DFT results

SevenNet-0 (machine-learned potential) predicts that the Pd-Ni-Au-In compound PdNiAuIn (space group Pmmm) (-1% biaxial strain in the (001) plane) (remark: doubtful: it relaxed to a cell whose proportions differ from the given one's by over 8%) has a volume of 16.0 Å³ per atom. HSE12s predicts that the Sc-Hf-Ir compound Sc$_2$HfIr$_2$ (space group P$\bar{3}$m1) (+0.75% uniaxial strain along [11-20]) has a volume of 19.7 Å³ per atom. PBEsol gives the Ru-Ni-Ga compound Ru$_2$NiGa (space group P4/mmm) a mean density of states in a window of roughly ±0.2 eV centred on E$_F$ of 0.960 states/eV per atom, an average Fermi velocity of 3.573 10⁵ m/s, a Voigt–Reuss–Hill shear modulus of 111.3 GPa, a Hill-averaged Young's modulus of 291.6 GPa, a C11 of 452.3 GPa and a C12 of 93.88 GPa. PBEsol gives ordered Ga$_{2.5}$Al$_{0.5}$NP$_2$ (space group P3m1) (+0.8% biaxial strain in the (11-20) plane) a strain energy E$_s$ of 1.263 meV atom⁻¹ and an average in-plane stress (tensile positive) of 1.540 GPa.